DFT results

| compound | functional | remark | energy of the proposed path's top above the adsorbed reactant [eV] |
|---|---|---|---|
| reaction SiBr3* → SiBr2* + Br* on Si-terminated ZrSi2(021) (axes c < a < b) | r2SCAN+rVV10//rev-vdW-DF2 | the same calculation in rev-vdW-DF2 missed its lab check; no saddle was found on the path | 0.28 |
| SiH₂I(ads) → SiH₂(ads) + I(ads) on Si-terminated tetragonal WSi₂(112) | RPBE//rev-vdW-DF2 | no saddle, as the path falls straight to the products | 0.34 |